DFT results

Crystal	Symmetry	Case	Functional	Remark	Work function [eV]
hexagonal TiIr3	P63/mmc, hexagonal	(10-10) face, 9.5-Å-thick slab	SG4	-	4.35
Mg2Sc2Ir4B	I4/mmm	(101) surface, 14.0 Å film	r²SCAN	-	4.06
monoclinic V8AlGe2	C2/m, monoclinic	(001) face, 11.2-Å-thick slab	r²SCAN	doubtful	3.56
GeO	-	As substituting for O in a sheet, 12.5% As	GGA-PBEsol	doubtful	4.67
Au3SbBi2	-	film with its surfaces parallel to the (100) planes, ~14 Å thick ({11-20} of the parent hexagonal lattice), outermost Bi replaced by Pb	HSE	doubtful: this k-mesh is coarse for a metal	3.92
TaPt	-	film with its surfaces parallel to the (110) planes, ~9 Å slab cut parallel to the {11-22} planes of the hexagonal parent structure	GGA-PBEsol	-	4.53
monoclinic Ta6Ru5Rh	C2/m, monoclinic	(100) face, 12.5-Å-thick slab	GGA-PBEsol	-	4.58
ordered WSe0.5Te1.5	-	substitutional arsenic impurity at the tellurium site (site 1 of 3) in a sheet, sublattice concentration 1/18	r²SCAN+rVV10	doubtful	4.86